Calculated properties

orthorhombic C2HCl5 in Pnma, under 1 GPa pressure | rVV10 | atomic volume 19 Å³/atom
trigonal Co2 Mo4 Ta3 in P-3m1 | MACE-MPA-0 (machine-learned potential) | atomic volume 15 Å³/atom
tetragonal Co4 Ir3 Rh1 in P4mm, under 6 GPa pressure | r2SCAN meta-GGA | atomic volume 12 Å³/atom
Zr2CrAg in P4/mmm | DFT-LDA | atomic volume 17 Å³/atom
trigonal ordered Mg0.5Cd0.5S in P3m1 | HSE06 hybrid DFT | atomic volume 24 Å³/atom
orthorhombic Se8 V1 W3 in Pmm2, (010) biaxial strain, ε = -1% | r2SCAN+D3(BJ) | atomic volume 20 Å³/atom
monoclinic As1 Ni1 Ta2 in P21/m, (100) biaxial strain, ε = -1% | r2SCAN meta-GGA | atomic volume 15 Å³/atom
tetragonal C2 Fe2 Y1 in I4/mmm | HISS | atomic volume 11 Å³/atom